DFT results

LDA gives SrAg2Zn in R3m (remark: without LO-TO splitting) a highest phonon wavenumber at q = 0 (without LO–TO splitting) of 193 cm⁻¹.
PET-MAD-S 1.6 (machine-learned potential) gives ordered HfAs0.5P0.5 in P63/mmc (remark: without LO-TO splitting) a highest phonon wavenumber at q = 0 (without LO–TO splitting) of 389 cm⁻¹.
PET-OMat-S (machine-learned potential) predicts that Cu1 In1 Pd2 in I4/mmm (remark: without LO-TO splitting) has a highest phonon wavenumber at q = 0 (without LO–TO splitting) of 193 cm⁻¹.
PBEsol predicts that Mg2 Rh1 Sr1 in R3m (remark: without LO-TO splitting) has a highest phonon wavenumber at q = 0 (without LO–TO splitting) of 319 cm⁻¹.
PET-OMat-S (machine-learned potential) gives Ag1 Co1 Cu2 in R3m (remark: without LO-TO splitting) a highest phonon wavenumber at q = 0 (without LO–TO splitting) of 246 cm⁻¹.
SevenNet-l3i5 (machine-learned potential) gives Ga1 O4 Rh1 in I41md (remark: without LO-TO splitting) a highest phonon wavenumber at q = 0 (without LO–TO splitting) of 668 cm⁻¹.
MACE-MPA-0 (machine-learned potential) predicts that Fe1 La2 Ru1 Si4 in Amm2 (remark: without LO-TO splitting) has a highest phonon wavenumber at q = 0 (without LO–TO splitting) of 378 cm⁻¹.
MACE-MPA-0 (machine-learned potential) predicts that Pd1 S8 Ti4 in I-4m2 (remark: without LO-TO splitting) has a highest phonon wavenumber at q = 0 (without LO–TO splitting) of 369 cm⁻¹.
PBEsol gives ScHf2Zr3N6 in C2/m (remark: without LO-TO splitting) a highest phonon wavenumber at q = 0 (without LO–TO splitting) of 539 cm⁻¹.
PBEsol gives Hf2 Mo1 Pd1 in P4/mmm (remark: without LO-TO splitting) a highest phonon wavenumber at q = 0 (without LO–TO splitting) of 204 cm⁻¹.
MACE-MPA-0 (machine-learned potential) predicts that Ge1 La1 Ta1 in P4/nmm (remark: without LO-TO splitting) has a highest phonon wavenumber at q = 0 (without LO–TO splitting) of 179 cm⁻¹.
PET-MAD-S 1.6 (machine-learned potential) gives Ge1 Mg2 Pt1 Sr1 in I4mm (remark: without LO-TO splitting) a highest phonon wavenumber at q = 0 (without LO–TO splitting) of 280 cm⁻¹.
EAM (force field) gives Al1 Mg2 Pd5 in Pbam (remark: doubtful: it relaxed to a cell whose proportions differ from the given one's by over 8%; without LO-TO splitting) a highest phonon wavenumber at q = 0 (without LO–TO splitting) of 352 cm⁻¹.
PET-OMAD-S (machine-learned potential) predicts that Be1 I3 Rb1 in C2/m (remark: without LO-TO splitting) has a highest phonon wavenumber at q = 0 (without LO–TO splitting) of 463 cm⁻¹.
PBEsol gives Bi1 In1 Mg1 in Pnma (remark: without LO-TO splitting) a highest phonon wavenumber at q = 0 (without LO–TO splitting) of 194 cm⁻¹.
rVV10 predicts that O6 Pt2 Sn1 in C2/m (remark: without LO-TO splitting) has a highest phonon wavenumber at q = 0 (without LO–TO splitting) of 549 cm⁻¹.
PBEsol predicts that Co6PdNi in P3m1 (remark: without LO-TO splitting) has a highest phonon wavenumber at q = 0 (without LO–TO splitting) of 297 cm⁻¹.
r2SCAN predicts that Hf3Zr2CN4 in I4mm (remark: without LO-TO splitting) has a highest phonon wavenumber at q = 0 (without LO–TO splitting) of 576 cm⁻¹.
r2SCAN gives Mn2 Sb1 Ti1 in Fm-3m (remark: doubtful; without LO-TO splitting) a highest phonon wavenumber at q = 0 (without LO–TO splitting) of 221 cm⁻¹.
SevenNet-l3i5+D3(BJ) (machine-learned potential) gives I6 Sn1 Sr2 in C2/m (remark: without LO-TO splitting) a highest phonon wavenumber at q = 0 (without LO–TO splitting) of 139 cm⁻¹.
PBEsol gives Ir1 Mg2 Si2 in P4/mbm (remark: without LO-TO splitting) a highest phonon wavenumber at q = 0 (without LO–TO splitting) of 467 cm⁻¹.
vdW-DF3-opt2 predicts that Hf2 Rh1 Ru1 in P4/mmm (remark: without LO-TO splitting) has a highest phonon wavenumber at q = 0 (without LO–TO splitting) of 186 cm⁻¹.
PBEsol predicts that Ag8 Cu1 in P-1 (remark: without LO-TO splitting) has a highest phonon wavenumber at q = 0 (without LO–TO splitting) of 179 cm⁻¹.
MACE-MPA-0 (machine-learned potential) gives Cd1 K2 S4 Sn1 in C2 (remark: without LO-TO splitting) a highest phonon wavenumber at q = 0 (without LO–TO splitting) of 327 cm⁻¹.